The initial uptake of tricarbonyl(trimethylenemethane)ruthenium after the inhibitor 1,2,4-triazole (100 Pa; a layer with a one-molecule gap in each cell wherever it stays) on bare Ru(0001) versus methylated amorphous SiO2 (a model of SiOCH), with 2.8 Si-CH3 and 1.4 OH per nm² (precursor at 10 Pa) was studied in transition-state theory on rev-vdW-DF2//r2SCAN+rVV10 (no better than guessing on published processes) (remark: this method missed its lab check on sticking probabilities; first steps on ideal surfaces, not a film's selectivity; one patch of a glass that a learned potential made; the slab may have a lower form; this approach missed its lab check on selectivity; uptake on Ru(0001) is rough; uptake on SiOCH may be too low), where its log10 of the relative uptake rate on Ru(0001) versus SiOCH at 150 °C equals 11.3.